- MgIrPtZn in F-43m: DFT-r2SCAN (remark: metallic, and in good metals electrons carry most of the heat) electronic thermal conductivity by Wiedemann Franz at 300 K 220 W/(m K), bulk over shear modulus 2.20, longitudinal sound speed 4.59 km/s, transverse sound speed 2.44 km/s, mean sound speed 2.73 km/s, Debye temperature 335 K, minimum lattice thermal conductivity 0.90 W/(m K)
- Mg₆PtAu₅ in Immm: DFT-r2SCAN states at the Fermi level 0.28 per eV per atom